First-principles data

With MS-B86bl, we obtain for RuNi3Si8 (Pm-3m) (+1.6% biaxial strain in the (001) plane) a density of states within about 0.4 eV of the Fermi level of 0.231 states/eV per atom.
Calculations on As2 Cs1 Mg4 P1 (#123) (biaxial ε∥ = +1%, (100) plane) with vdW-DF3-opt1 yield a volume of 26 Å³ per atom.
Calculations on Cd1 Mg2 O3 (#164) (biaxial ε∥ = -1.6%, (10-10) plane) with r²SCAN yield a lattice constant c of 7.588 Å, a density of 5.604 g/cm³, a mean distance to the nearest neighbour of 2.129 Å, a shortest distance from Cd to its first shell of neighbours of 2.311 Å, a longest distance from Cd to its first shell of neighbours of 2.327 Å and a strain normal to the (10-10) plane of 1.102 %.
Calculations on Ba1 Ca2 Pb3 S6 (#12) with r²SCAN yield a density of 5.347 g/cm³, a mean distance to the nearest neighbour of 2.888 Å, a lattice constant a of 7.336 Å, a lattice constant b of 12.65 Å, a lattice constant c of 7.319 Å and a β of the conventional cell of 109.4 °.